First-principles data

PBEsol at r2SCAN's lattice predicts that a pair made of S on the O site and B on the Si site in quartz (SiO2) in P3221, trigonal (charge 0, C1 symmetry, local vibrational mode: the 2nd highest of 4) (remark: its lab check passed, but had no case like this) has a harmonic wavenumber of 1221 cm-1. PBEsol gives the band of the bend of SiH bonded to three Si (6 modes per cell) at the reacting site after the step Si-H* + SiCl4 → Si-SiCl3* + HCl on Si(100)-(2×1), with one H on each dimer atom (1.2 nm² cell) (remark: the product may have lower forms) a harmonic wavenumber (intensity-weighted mean) of 582 cm-1.